Within HSE, the (110) surface of TiPdNiSn (F-43m) (11.0 Å film) is found to have a workfunction of 4.36 eV.
A (11-20) slab of Zr4Sb2AsP (P-3m1, #164) (9.6 Å thick layer) was studied in HSE, where its workfunction equals 3.98 eV.
The (110) surface of HfIrSn (F-43m) (8.9 Å film) was studied in optB88-vdW, where its workfunction equals 3.97 eV.
A thin (10-10)-oriented layer of AlTaTi (around 8 angstroms thick, outermost aluminum swapped out for indium) was studied in WC, where its workfunction equals 4.13 eV.
Within r²SCAN, a (110) film of Zr3Ag5 (about 7 Å thick, with Mg for the outermost Ag) is found to have a workfunction of 4.07 eV.
Within r²SCAN+D4, the (001) surface of Mg2Si (Pnma) (8.0 Å film) is found to have a workfunction of 3.45 eV.
A (001) slab of GaPdY (Pnma, #62) (15.0 Å thick layer) was studied in GGA-PBEsol, where its workfunction equals 3.23 eV.
A (11-20) slab of CuCoHf2Ge2 (P3m1, #156) (8.1 Å thick layer) was studied in SCAN+rVV10, where its workfunction equals 4.37 eV.
The (11-20) surface of CaAuAs (P-6m2) (6.5 Å film) was studied in rev-vdW-DF2 (remark: doubtful), where its workfunction equals 3.98 eV.
Within rVV10, a sheet of Ni5AsTe2 (I4/mmm) (1 layer) is found to have a workfunction of 4.24 eV.
Within r²SCAN+SOC, a (110) slab of Al5RhRu4 (P4/m, #83) (9.4 Å thick layer) is found to have a workfunction of 4.16 eV.
A (11-20) slab of Sc2SbTe (R-3m, #166) (8.2 Å thick layer) was studied in HSE, where its workfunction equals 3.59 eV.
Within HSE, a (001) slab of InAg2Au3 (P2/m, #10) (19.2 Å thick layer) is found to have a workfunction of 4.33 eV.
Within optB88-vdW, a (100) slab of Ba2As (I4/mmm, #139) (12.3 Å thick layer) is found to have a workfunction of 2.56 eV.
Within HLE17, a (100) slab of AuRh2Hf2 (P4/mbm, #127) (3.7 Å thick layer) is found to have a workfunction of 4.83 eV.
Within GGA-PBEsol, a (100) slab of La3GeN (P4/mbm, #127) (3.5 Å thick layer) is found to have a workfunction of 2.55 eV.
A (11-20) slab of Al2GdSi2 (P-3m1, #164) (6.3 Å thick layer) was studied in r²SCAN+SOC, where its workfunction equals 4.01 eV.
A (100) slab of Zn2BaSb2 (P4/nmm, #129) (7.6 Å thick layer) was studied in r²SCAN, where its workfunction equals 3.69 eV.
Within GAM, a (110) slab of Al5Ni4Ru (P4/mmm, #123) (8.3 Å thick layer) is found to have a workfunction of 4.66 eV.
Within SG4, a (010) slab of RuTi3Zr2N6 (C2/m, #12) (9.2 Å thick layer) is found to have a workfunction of 2.97 eV.
The (100) surface of BaIn2Ir4Sn4 (I-42m) (10.6 Å film) was studied in r²SCAN, where its workfunction equals 4.21 eV.
Within HSE, a (110) slab of RuMoNb3 (Cmcm, #63) (8.7 Å thick layer) is found to have a workfunction of 3.88 eV.
Within r²SCAN+D3(BJ), a (110) slab of ZnAg4Sc5 (P4/mmm, #123) (9.5 Å thick layer) is found to have a workfunction of 3.72 eV.
Within SOGGA, a (110) slab of Ag2RhSr4 (C2/m, #12) (4.4 Å thick layer) (remark: doubtful) is found to have a workfunction of 2.29 eV.